DFT results

When BaAl2S4 [Cccm, #66] is calculated with r2SCAN meta-GGA, the CBM effective mass is 0.69 m_0.

We ran DFT (PBEsol) on Al3GaGe2O10 [Pnn2, #34] and found that its CBM effective mass is 0.37 m_0.

When CsRbH2Cl4 [I422, #97] is calculated with r2SCAN meta-GGA, the CBM effective mass is 0.44 m_0.

When Na5HClF3 [Cm, #8] is calculated with r2SCAN meta-GGA, the CBM effective mass is 0.70 m_0.